Calculated properties

According to PBEsol on r2SCAN geometries, Li substituting for Cd at the I2 intrinsic stacking fault on (0001) in CdS (cadmium(II) sulfide) in P63mc, hexagonal (defect charge of -1) (remark: not checked against measurements) has a dopant segregation energy at the site closest to the fault plane, taken from the side of the polar fault with the lower dopant energy, negative values meaning segregation is favored of 0.035 eV and a dopant segregation energy at the most favorable site near the fault, taken from the side of the polar fault with the lower dopant energy, negative values meaning segregation is favored of 0.009 eV.
According to PBEsol on r2SCAN geometries, Sb_Se at the ISF on the (111) plane in ZnSe (zinc(II) selenide) in F-43m, cubic (defect charge of -1) (remark: not checked against measurements) has a dopant segregation energy at the site closest to the fault plane, taken from the side of the polar fault with the lower dopant energy, negative values meaning segregation is favored of 0.012 eV and a dopant segregation energy at the most favorable site near the fault, taken from the side of the polar fault with the lower dopant energy, negative values meaning segregation is favored of 0.004 eV.
At the r2SCAN (VASP) level, Si_As at the ISF on the (111) plane in GaAs (gallium(III) arsenide) in F-43m, cubic (defect charge of -1) (remark: not checked against measurements; uncertain by about 0.005 eV from the potential step across the fault) shows a dopant segregation energy at the site closest to the fault plane, taken from the side of the polar fault with the lower dopant energy, negative values meaning segregation is favored of 0.024 eV and a dopant segregation energy at the most favorable site near the fault, taken from the side of the polar fault with the lower dopant energy, negative values meaning segregation is favored of 0.007 eV.
At the RPBE on rescaled rev-vdW-DF2 geometries level, the Mo_Si defect 0.6 Å beneath the Co/Si-terminated (100) surface of CoSi (remark: the same calculation in rev-vdW-DF2 missed its lab check on pure metals) shows an E_seg (vs. equivalent site 4.4 Å deep, negative when this site is preferred) of -0.44 eV.
At the HSE06 on r2SCAN geometries level, Y_Ga at the (0001) extrinsic stacking fault in GaN (gallium(III) nitride) in P63mc, hexagonal (defect charge of 0) (remark: not checked against measurements) shows an E_seg at the site nearest the fault plane, negative for binding of 0.161 eV and a minimum segregation energy among sites near the fault, negative if attractive of 0.011 eV.
According to PBEsol on r2SCAN geometries, In_Cu at the ISF on the (111) plane in Cu (copper) in Fm-3m, cubic (remark: not checked against measurements) has an E_seg at the site nearest the fault plane, negative for binding of -0.073 eV.
At the PBEsol on r2SCAN geometries level, V_Mo at the peak of the γ-line for 1/2[1-11] shear on the (110) plane in Mo (molybdenum) in Im-3m, cubic (remark: not checked against measurements) shows an E_seg at the site nearest the fault plane, negative for binding of -0.672 eV.
According to HSE06 on r2SCAN geometries (VASP), Sn_As at the ISF on the (111) plane in InAs (indium(III) arsenide) in F-43m, cubic (defect charge of -1) (remark: not checked against measurements; uncertain by about 0.005 eV from the potential step across the fault) has a dopant segregation energy at the site closest to the fault plane, taken from the side of the polar fault with the lower dopant energy, negative values meaning segregation is favored of 0.019 eV and a dopant segregation energy at the most favorable site near the fault, taken from the side of the polar fault with the lower dopant energy, negative values meaning segregation is favored of 0.005 eV.